First-principles data

- MgMnNi4Au2N2 [I4/mmm]: r²SCAN+rVV10 (remark: not the ground state) net spin moment 0.37 μB/atom
- tetragonal GdSeF [P4/nmm, no. 129], at the lattice parameters of GdSF: HSE net spin moment 2.33 μB/atom
- Hf8CoRhZn2 [I4/mmm]: GGA-PBEsol net spin moment 0.02 μB/atom
- FeI4 [Cmmm]: r²SCAN+rVV10 (remark: doubtful: it relaxed to a cell whose proportions differ from the given one's by over 8%) net spin moment 0.00 μB/atom
- rhombohedral CoNi$_3$ [R$\bar{3}$m, no. 166], +2.4% (0001) biaxial strain, out-of-plane dimension fixed: MS-PBEl net spin moment 0.97 μB/atom; vs lab value: unstrained Co0.25Ni0.75 (alloy, fcc, Fm-3m): saturation moment per atom = 0.876 μB (298 K)
- tetragonal CoPt$_4$Zn [P4/mmm, no. 123]: PBEsol+SOC net spin moment 0.43 μB/atom
- tetragonal FeCd$_2$Ag [P4/mmm, no. 123], +3% (001) biaxial strain, out-of-plane dimension fixed: PBEsol+SOC net spin moment 0.64 μB/atom
- orthorhombic V$_2$Fe [Cmcm, no. 63], at the lattice parameters of Ti$_2$Fe: OFR2 (remark: doubtful) net spin moment 0.12 μB/atom
- rhombohedral NaGdSe$_2$ [R$\bar{3}$m, no. 166], biaxial ε$_∥$ = -1.6%, (0001) plane: r²SCAN net spin moment 1.75 μB/atom
- AlCoF6 [R-3]: GGA-PBEsol net spin moment 0.50 μB/atom
- L12 TiCo3 [Pm-3m], +0.75% biaxial strain in the (001) plane: r²SCAN (remark: doubtful) net spin moment 0.70 μB/atom
- orthorhombic MnAu$_5$ [Cmmm, no. 65]: HSE net spin moment 0.79 μB/atom
- TaFe4Pd [F-43m]: rev-vdW-DF2 net spin moment 1.06 μB/atom
- cubic IrCo$_7$ [Fm$\bar{3}$m, no. 225]: HISS net spin moment 1.96 μB/atom
- monoclinic nickel metavanadate [C2/m, no. 12]: GGA-PBEsol net spin moment 0.22 μB/atom
- cubic Er$_3$InC [Pm$\bar{3}$m, no. 221], at the lattice parameters of Er$_3$InO: HISS net spin moment 1.81 μB/atom
- antiperovskite Mn3PtN [Pm-3m]: GGA-PBEsol (remark: not the ground state) net spin moment 1.47 μB/atom
- orthorhombic La$_2$Co$_4$SbAs$_3$ [Amm2, no. 38]: HSE (remark: doubtful: the cell isn't fully relaxed) net spin moment 0.73 μB/atom
- V3GaO8 [Cm], -2.4% uniaxial strain along [010]: mBEEF net spin moment 0.17 μB/atom
- trigonal Cr$_2$MoRh$_9$ [P$\bar{3}$m1, no. 164]: HISS net spin moment 0.42 μB/atom
- orthorhombic IrCrO$_4$ [Cmmm, no. 65]: GGA-PBEsol net spin moment 0.25 μB/atom
- YCrF6 [R-3], -4.5% biaxial strain in the (0001) plane: r²SCAN net spin moment 0.38 μB/atom
- orthorhombic Sc$_3$VN$_4$ [Cmmm, no. 65]: PBEsol+SOC net spin moment 0.11 μB/atom
- K2NiF4-type Sr$_2$MnO$_4$, biaxial ε$_∥$ = +2.4%, (100) plane: HSE (remark: not the ground state) net spin moment 0.43 μB/atom